Computed values

Q: What does PBEsol give for Ag4IrPtNi2Al8 (Fmm2)?
A: The optical reflectance for 589 nm light is 55.97 %, the n at 589 nm is 2.973, the extinction coefficient at 589 nm is 3.350, the n at 193 nm is 1.368 and the extinction coefficient at 193 nm is 1.886.

Task: estimate the BEEF-vdW result for monoclinic Cu2PtPdO4 (P2/m) (uniaxially strained by -3% along [001]) (remark: doubtful).
Answer: optical reflectance for 589 nm light 62.08 %, n at 589 nm 1.188 and extinction coefficient at 589 nm 2.783

Q: What does PBEsol give for monoclinic Co3Ir3W2 (Pm)?
A: The optical reflectance for 589 nm light is 63.56 %, the n at 589 nm is 5.204, the extinction coefficient at 589 nm is 4.317, the n at 193 nm is 1.187 and the extinction coefficient at 193 nm is 2.595.

Task: estimate the r2SCAN result for rhombohedral Zn2Cu2Pd (R-3m).
Answer: optical reflectance for 589 nm light 77.49 %, n at 589 nm 0.987, extinction coefficient at 589 nm 3.687, n at 193 nm 1.217 and extinction coefficient at 193 nm 1.630

Task: estimate the PBEsol result for cubic HgRb2F6 (Fm-3m) (fixed Cs2HgF6 cell).
Answer: optical reflectance for 589 nm light 3.416 %, n at 589 nm 1.416, extinction coefficient at 589 nm 0.164, n at 193 nm 1.584 and extinction coefficient at 193 nm 0.201

Task: estimate the PBEsol result for CrRhNi2 (F222) (-1.2% biaxial strain in the (001) plane) (remark: doubtful: it relaxed to a cell whose proportions differ from the given one's by over 8%).
Answer: optical reflectance for 589 nm light 75.30 %, n at 589 nm 3.650, extinction coefficient at 589 nm 6.122, n at 193 nm 0.890 and extinction coefficient at 193 nm 2.067

Task: estimate the r2SCAN result for tetragonal CuMgSTe (P4/mmm) (under 3 GPa) (remark: doubtful).
Answer: optical reflectance for 589 nm light 15.64 %

Q: What does r2SCAN give for tetragonal RhCaO (P4_2/mmc) (remark: doubtful)?
A: The optical reflectance for 589 nm light is 55.07 %, the n at 589 nm is 1.831 and the extinction coefficient at 589 nm is 2.879.